* clean, distorted cubic TaN(100) surface, surface Ta atom (bonded to 5 N, and to I of the adsorbate; 0.6 Å below the adsorbate-free surface's top heavy atom; one of 2 alike) beside intact adsorbed SiH2I2, surface concentration Γ = 0.65 nm⁻²: r2SCAN on r2SCAN+rVV10 geometries (remark: the thin slab distorts; the surface is metastable, as it has a lower form; at best metastable, as a reacted form is lower) Bader atomic charge q(Ta) in the electronic ground state 1.71 e, Ta Bader charge (core-hole state, incl. hole charge) 1.19 e, spread of the Ta 4f7/2 initial-state shifts across like atoms (highest minus lowest) 0.10 eV
* α-cristobalite SiO2(101) surface with 4.9 single silanol groups per nm², Ta atom (bonded to 5 O, and to O of the surface) of intact adsorbed Ta(OMe)5, surface concentration Γ = 0.61 nm⁻²: r2SCAN on r2SCAN+rVV10 geometries Bader atomic charge q(Ta) in the electronic ground state 2.91 e, Ta Bader charge (core-hole state, incl. hole charge) 2.77 e, adsorbate Bader electron gain in the core-hole state (overstates charge transfer) 0.10
* (0001) face of hexagonal-phase La2O3 after hydroxylation, with OH at an areal density of 10.0 nm⁻², Ta atom (in Cl4Ta; bonded to 4 Cl, and to O of the surface) of the adsorbed product of the step O-H* + TaCl5 → O-TaCl4* + HCl, surface concentration Γ = 0.83 nm⁻²: r2SCAN on r2SCAN+rVV10 geometries (remark: one of several forms of this termination; the surface is metastable, as it has a lower form; the product may have lower forms; a little less sure, as it converged slowly) Ta Bader charge (core-hole state, incl. hole charge) 2.32 e, adsorbate Bader electron gain in the core-hole state (overstates charge transfer) 0.43
* bare Ta(110), surface Ta atom (bonded to 10 Ta, and to Ru of the adsorbate; 0.1 Å below the adsorbate-free surface's top heavy atom) beside reacted RuO4 (split into ORu (on Ta) and 3 × O (on Ta)), coverage 0.81 per nm²: r2SCAN on r2SCAN+rVV10 geometries (remark: other products may be lower) Bader atomic charge q(Ta) in the electronic ground state 0.18 e, Ta Bader charge (core-hole state, incl. hole charge) -0.55 e